compound, space group, functional, remark, highest Γ-point phonon frequency [1/cm]
ordered In0.125Ga0.625Al0.25As, "R3m, No. 160", DFT (PBEsol), without LO-TO splitting, 372